Calculated properties

Compound & Symmetry & Functional & Bulk resistivity at room temperature [μΩ cm] \\
\hline
ZrRuZn & P-62m & PBEsol & 91.8 \\
VSiC2 & Pmn21 & PBEsol & 83.2 \\
trigonal VTa$_{3}$Nb$_{2}$C$_{3}$ & P3m1, trigonal & PBEsol & 30.6 \\
orthorhombic ZrHf$_{3}$C$_{4}$ & Cmmm, orthorhombic & r2SCAN & 15.0 \\